Simulation summary

crystal & space group & case & theory & remark & result \\
\hline
clean RuAl(110) surface & - & Al atom (bonded to 3 Cl, and to 2 Ru and Al of the surface) of intact adsorbed AlCl3, adsorbed at an areal density of 1.00/nm² & PBEsol ΔSCF on r²SCAN+rVV10 geometries & not checked against measurements; at best metastable, as a reacted form is lower & XPS chemical shift of Al 2p3/2 vs. Al bonded to 3 Cl in AlCl$_{3}$(g) (adsorbate-free surface work function added) -3.81 eV \\
gaseous hydrogen selenide (H2Se) & - & Se atom (bonded to 2 H), in the isolated-molecule limit & r²SCAN ΔSCF on r²SCAN+rVV10 geometries & its lab check passed, but lacked some of these elements; its calibration, in a metal, may not carry over & binding energy E$_{b}$ of the selenium 3d5/2 level with respect to the vacuum level on a scale anchored to one measured peak 62.47 eV \\
[Hf(C$_{6}$H$_{5}$O$_{7}$)(OH)$_{3}$]²⁻ dianion in the aqueous phase & - & distorted octahedral, singlet, ligand bound by 1 alcohol OH and 2 carboxyl O, protonated at coordinated alcohol O; ligand, in any protonation state: citrate & B3LYP-D4/C-PCM with no outer waters & - & length of the O–H bond to the most positive H atom 0.966 angstrom; zero-point energy correction 402.3 kJ/mol; coordination number of the Hf center 6 \\
5-layer stack of WS2 in AbA CaC AbA CaC AcA stacking & - & stacking sequence read from the bottom up, capital letters denote anions & r²SCAN+rVV10 & not checked against measurements & E$_{CBM}$ at wave vector 0.53 × ΓK w.r.t. the vacuum above the top surface -4.048 eV; layer-projected weight of the conduction band minimum (CBM) on layer 1 from the bottom 5 %; layer-projected weight of the conduction band minimum (CBM) on layer 2 from the bottom 20 %; layer-projected weight of the conduction band minimum (CBM) on layer 3 from the bottom 24 %; layer-projected weight of the conduction band minimum (CBM) on layer 4 from the bottom 34 %; layer-projected weight of the conduction band minimum (CBM) on layer 5 from the bottom 17 % \\
gas-phase dissociative electron attachment e⁻ + HfCl4(NCMe) → HfCl3(NCMe)⁻ + Cl & - & NCMe: acetonitrile & r²SCAN-D4//ωB97X-D3(BJ) & not checked against measurements & thermochemical reaction threshold ΔE(0 K) 2.96 eV \\
dissociation of adsorbed CH$_{3}$C(CH$_{3}$)N into adsorbed CH$_{3}$C(CH$_{2}$)N and H on W(110) & - & - & rev-vdW-DF2 & this method missed its lab check & energy barrier for the surface reaction from the adsorbed initial state 0.57 eV \\
cubic gold & Fm-3m, No. 225 & freestanding (111) thin film (t = 2.38 nm), 10 ML, T = 300 K, I ∥ [10-1] & r2SCAN meta-GGA & not checked against measurements & Sharvin conductance per unit width 27.8 G₀/nm; area-normalized ballistic conductance 0.903 ×10¹⁵ S/m²; specific ballistic conductance (G/A) divided by its bulk value 1.00; σ/σ$_{bulk}$ in the constant relaxation time approximation with τ = τ$_{bulk}$ 0.964 \\
CH$_{3}$NH* → CH$_{3}$* + NH* on Al/Sc-terminated Al$_{3}$Sc(111) & - & - & optB88-vdW//rev-vdW-DF2 & not checked against measurements & reaction energy relative to isolated adsorbed species, without coadsorbate interactions -0.96 eV \\
amorphous In-Ga-Zn oxide (In:Ga:Zn = 4:2:3) & - & O atom (neighbours In at 2.01 Å (which has 5 O), In at 2.12 Å (6 O), In at 2.20 Å (5 O); 2.64 Å from the defect) at an O vacancy holding one H (charge -1; as H on metal; the missing O was bonded to 2 In and 1 Ga; nearest metals In at 1.9 Å, In at 2.1 Å, Ga at 2.9 Å, In at 3.1 Å and Ga at 3.2 Å) & LAK on r²SCAN geometries & such values missed their lab check; a learned potential made the glass; it may ionize in a larger cell; metals trap two of the electrons, and in HSE06 such forms are almost never as stable as charge +1; includes a lasting rearrangement of the glass & ¹⁷O quadrupolar coupling constant C_Q 5.14 MHz; quadrupole asymmetry parameter η 0.52 \\
Al$_{2}$SiO$_{5}$ glass & - & one triplet O2 molecule, at the bottleneck of one cell, ring of 4 Al, 2 Si and 6 O atoms, centered 1.77 Å from the nearest atom of the unperturbed glass, shortest contact O–O 2.41 Å & transition-state theory on r²SCAN+rVV10 & not checked against measurements; a learned potential made the glass; the search can miss sites where the gas takes an electron or reacts; uncertain by an order of magnitude or more; a real film may be far more permeable & log10 P at 25 °C for that cell (dilute-gas permeability P in mol/(m·s·Pa)) -44.3; log10 P at 200 °C for that cell (dilute-gas permeability P in mol/(m·s·Pa)) -33.6; log10 P at 400 °C for that cell (dilute-gas permeability P in mol/(m·s·Pa)) -28.1; log10 P at 900 °C for that cell (dilute-gas permeability P in mol/(m·s·Pa)) -22.5 \\
Σ21 (4-21)[11-2] symmetric tilt grain boundary in bcc Ta & - & - & r2SCAN meta-GGA & - & shortest Ta-Ta contact 2.57 angstrom \\
O-deficient, Sr-doped monoclinic Hf$_{0.5}$Zr$_{0.5}$O$_{2}$ (P21/c), 3.12% of cation sites holding Sr and 1.56% of O sites empty for charge neutrality & - & coherent with the (111) plane of the polar phase at -1% biaxial strain, in its own most stable orientation, one SQS supercell (Zr$_{16}$Hf$_{15}$SrO$_{63}$) & r²SCAN+rVV10 & the monoclinic phase is strongly distorted & crystallographic density 7.765 g/cm3; effective polar phonon frequency 273 cm^-1 \\
6-atom Rh nucleus on a Ru(0001) substrate & - & most stable configuration found, no reaction with the surface & RPBE & the same calculation in r2SCAN+rVV10 missed its lab check & E$_{b}$/n relative to isolated adatoms (positive = attractive) 0.39 eV; energy required to detach a single atom from the cluster onto the bare surface as an isolated adatom 0.71 eV; energy per metal atom referenced to the bulk phase of the metal 0.22 eV; E$_{b}$ = (E$_{slab}$ + n E$_{atom}$ − E$_{cluster}$/slab)/n 4.76 eV; E_3 + E_3 − E$_{N}$ (adsorbed clusters, N the total number of atoms) 1.05 eV \\
gas-phase dissociation NEt2 → CH3CHNCH2CH3 + H & - & parent molecule: diethylaminyl radical & ωB97M-V//ωB97X-D3(BJ) & not checked against measurements & BDE at 0 K 1.27 eV \\
amorphous In-Ga-Zn-O (In:Ga:Zn = 5:1:3) & - & O atom (bonded to 2 In and 1 Ga; 2.76 Å from the defect) at interstitial H (charge +1; as a hydroxyl; nearest metals Zn at 2.2 Å, Ga at 2.5 Å, In at 2.7 Å, In at 2.7 Å and In at 2.7 Å) & LAK on r²SCAN geometries & such values missed their lab check; a learned potential made the glass; the structure isn't a minimum in HSE06 & ¹⁷O quadrupolar coupling constant C_Q 5.05 MHz \\
hydrogenated amorphous silicon carbon nitride (SiCN:H) with 39 at.% H (model composition Si$_{36}$N$_{22}$C$_{28}$H$_{54}$) & - & reaction Si-H + HBr → Si-Br + H2 of one molecule with one Si-H bond, reaction at Si having 1 Si–H, 1 Si–N and 2 Si–C bonds, cleaving a representative 1.5 Å bond to H that is coordinated to 1 Si & rev-vdW-DF2 on r²SCAN+rVV10 geometries & the same calculation in r2SCAN+rVV10 missed its lab check on reaction energies; the glass is a bond-switching model & reaction energy (relative to the gas-phase molecule and pristine glass, by-product in the gas phase, negative if exothermic) -1.03 eV \\
GaN(0001), with NH2 on three in four of the top Ga atoms and NH3 on the rest & - & band of the scissor of NH2 bonded to Ga (mixed with the antisymmetric deformation of NH3 bonded to Ga; the highest in wavenumber of 4 such; one mode per cell), 1.0 nm² cell & r²SCAN+rVV10 & not checked against measurements; the slab has an unscreened polarization field & IR intensity per cell with the field normal to the surface 11 km/mol \\
BF$_{3}$ on an amorphous InGaZnO$_{4}$ film surface with [OH] = 6.9 nm⁻² & - & molecular adsorbate, areal density 0.86 nm⁻² & RPBE-D3//r²SCAN+rVV10 & not checked against measurements; partly dissociated, with a bond stretched by over 18%; one small patch, and a learned potential made the glass; the surface is metastable, as it has a lower form; a bond of the surface opens & ΔE$_{ads}$ (negative means binding) -1.46 eV \\
a Si dangling bond (backed by two N and one O) with added SH near the interface of Si4O5N2 on Si(001) & - & 1.9 Å into the amorphous Si4O5N2 from interface 1 & HISS & one site in one model; the site was built around H, so may be tight; a lower structure may be missing; not checked against measurements & SH binding energy (positive = bound) vs. the free radical, charge state 0 before and after 3.41 eV; binding energy (positive if bound) relative to a free SH radical (Fermi level at the VBM of Si) 2.12 eV; binding energy (positive if bound) relative to a free SH radical (Fermi level at mid-gap of Si) 2.83 eV; binding energy (positive if bound) relative to a free SH radical (Fermi level at the CBM of Si) 3.41 eV \\
gas-phase ion-pair formation e⁻ + ZnCl2(NCMe) → ZnCl(NCMe)⁺ + Cl⁻ + e⁻ & - & NCMe: acetonitrile & B2GP-PLYP-D3(BJ)//ωB97X-D3(BJ) & not checked against measurements & thermochemical reaction threshold ΔE(0 K) 6.82 eV \\
hexagonal niobium disilicide & P6$_{2}$22, No. 180 & freestanding (0001) thin film (t = 0.66 nm), 3 ML, T = 300 K, I ∥ [10-10] & RPBE on rescaled r²SCAN geometries & not checked against measurements & Sharvin conductance per unit width 4.74 G₀/nm; area-normalized ballistic conductance 0.553 ×10¹⁵ S/m²; specific ballistic conductance (G/A) divided by its bulk value 1.62; σ/σ$_{bulk}$ in the constant relaxation time approximation with τ = τ$_{bulk}$ 1.34 \\
amorphous Ga-Zn-O with Ga:Zn = 5:1 & - & Ga atom (neighbours O at 1.84, 1.84 and 1.85 Å; H at 1.57 Å; nearest metal Ga at 3.08 Å; 1.57 Å from the defect) at interstitial H (charge -1; as H on metal; nearest metals Ga at 1.6 Å, Ga at 2.1 Å, Ga at 3.0 Å, Ga at 3.1 Å and Zn at 3.3 Å) & r2SCAN meta-GGA & not checked against measurements; a learned potential made the glass; usually not the lowest form at this charge; includes a lasting rearrangement of the glass; without the cell's charged background, about 0.2 eV higher per unit of positive charge; with the core hole its sign may differ & Ga 1s binding energy shift without final-state effects, relative to the Ga average in the defect-free film 0.29 eV; initial-state Ga 1s core-level binding energy shift relative to the same atom in the defect-free structure 0.03 eV \\
uncovered TiN(100) vs. amorphous Si$_{3}$N$_{4}$ functionalized with NH$_{2}$ at 4.3/nm² and NH at 4.3/nm² & - & initial uptake of tricarbonyl(trimethylenemethane)ruthenium after the inhibitor CF3COOH (100 Pa; a layer with a one-molecule gap in each cell wherever it stays), p$_{precursor}$ = 10 Pa & transition-state theory on rev-vdW-DF2//r²SCAN+rVV10 (no better than guessing on published processes) & this method missed its lab check on sticking probabilities; first steps on ideal surfaces, not a film's selectivity; one patch of a glass that a learned potential made; the limits are for a further step that takes 1 s or no time; the slab has a lower form; this approach missed its lab check on selectivity; uptake on Si3N4 is rough; uptake on TiN(100) is rough & lower bound on log10 of the TiN(100):Si$_{3}$N$_{4}$ uptake-rate ratio at 150 °C -15.5; lower bound on log10 of the TiN(100):Si$_{3}$N$_{4}$ uptake-rate ratio at 250 °C -15.1; lower bound on log10 of the TiN(100):Si$_{3}$N$_{4}$ uptake-rate ratio at 350 °C -14.7; upper limit of log10 of the uptake rate on TiN(100) over that on Si$_{3}$N$_{4}$ at 150 °C 2.5; upper limit of log10 of the uptake rate on TiN(100) over that on Si$_{3}$N$_{4}$ at 250 °C 1.6; upper limit of log10 of the uptake rate on TiN(100) over that on Si$_{3}$N$_{4}$ at 350 °C 1.0 \\
pair of neutral Na and V atoms in vacuum & - & minimum-energy electronic state among those found & scalar-relativistic r²SCAN & - & highest occupied orbital eigenvalue ε$_{H}$ at 1.6 Å -3.39 eV; highest occupied orbital eigenvalue ε$_{H}$ at 1.8 Å -3.39 eV; highest occupied orbital eigenvalue ε$_{H}$ at 2 Å -3.36 eV; highest occupied orbital eigenvalue ε$_{H}$ at 2.2 Å -3.18 eV; highest occupied orbital eigenvalue ε$_{H}$ at 2.4 Å -2.98 eV; highest occupied orbital eigenvalue ε$_{H}$ at 2.6 Å -2.84 eV \\